| compound | space group | system | theory | remark | result |
|---|---|---|---|---|---|
| trigonal Rb$_{2}$Sb$_{2}$Al$_{2}$O$_{7}$ | #164 | H incorporated on the O sublattice (HO) (5-fold site), 1 of 14 replaced | PBEsol+SOC | - | total spin magnetic moment of the cell 0.999 Bohr magnetons; largest local spin magnetic moment μ$_{spin}$ 0.279 Bohr magnetons; magnitude of the largest atomic orbital magnetic moment 0.014 Bohr magnetons |
| YSc4AlN6 | Pmm2 | neutral Y vacancy, 48-atom cell | GGA-PBEsol | doubtful | total spin magnetic moment of the cell 0.094 Bohr magnetons; largest local spin magnetic moment μ$_{spin}$ 0.038 Bohr magnetons |
| Ca2VMnO7 | Cm | neutral O vacancy (site 3 of 5), 33-atom cell | optB88-vdW | - | total spin magnetic moment of the cell 8 Bohr magnetons; largest local spin magnetic moment μ$_{spin}$ 2.555 Bohr magnetons |
| rhombohedral CrTi$_{2}$Zr$_{2}$N$_{5}$ | #160 | neutral Zr-on-Cr antisite defect (ZrCr), calculated in a cell of 40 atoms | HSE | doubtful | total spin magnetic moment of the cell 6.78 Bohr magnetons |
| cubic InNiZrLi | #216 | Cu incorporated on the Ni sublattice (CuNi), 1 of 8 replaced | mBEEF | doubtful | total spin magnetic moment of the cell 0.331 Bohr magnetons; largest local spin magnetic moment μ$_{spin}$ 0.036 Bohr magnetons |
| trigonal Zn$_{2}$MgSe$_{2}$Te | #156 | Bi incorporated on the Se sublattice (BiSe) (site 4 of 4), 1 of 12 replaced | SOGGA | doubtful | total spin magnetic moment of the cell 0.245 Bohr magnetons; largest local spin magnetic moment μ$_{spin}$ 0.058 Bohr magnetons |
| chalcopyrite zinc silicon arsenide | - | Mn incorporated on the Si sublattice (MnSi), 1 of 10 replaced | r²SCAN+rVV10 | - | total spin magnetic moment of the cell 3 Bohr magnetons; largest local spin magnetic moment μ$_{spin}$ 3.697 Bohr magnetons |
| trigonal TlGeSbBr$_{6}$ | #149 | neutral interstitial H (H$_{\mathrm{i}}$), calculated in a cell of 27 atoms | r²SCAN | - | total spin magnetic moment of the cell 1 Bohr magnetons; largest local spin magnetic moment μ$_{spin}$ 0.874 Bohr magnetons |
| rhombohedral NiBaSe$_{2}$O$_{8}$ | #148 | neutral O vacancy (VO) (3-fold site), calculated in a cell of 36 atoms | SOGGA11 | - | total spin magnetic moment of the cell 6 Bohr magnetons; largest local spin magnetic moment μ$_{spin}$ 1.631 Bohr magnetons |
| orthorhombic InCuSiO$_{4}$ | #74 | Bi incorporated on the Si sublattice (BiSi), 1 of 6 replaced | r²SCAN+D3(BJ) | - | total spin magnetic moment of the cell 1 Bohr magnetons; largest local spin magnetic moment μ$_{spin}$ 0.388 Bohr magnetons |
| trigonal magnesium orthosilicate | #164 | Ga incorporated on the Si sublattice (GaSi), 1 of 6 replaced | optB86b-vdW | - | total spin magnetic moment of the cell 0.979 Bohr magnetons; largest local spin magnetic moment μ$_{spin}$ 0.155 Bohr magnetons |
| tetragonal AlPd$_{6}$Mo | #123 | Sn incorporated on the Al sublattice (SnAl), 1 of 4 replaced | r²SCAN | doubtful | total spin magnetic moment of the cell 4.975 Bohr magnetons |